Simulation summary

SrTiO3 (perovskite, 8 f.u. cell, 6 Sn in place of Ti), one SQS supercell, lattice and ions fully relaxed by GGA-PBEsol (remark: not checked against measurements) => energy relative to 0.25 perovskite SrTiO3 + 0.75 perovskite SrSnO3 30.3 meV per formula unit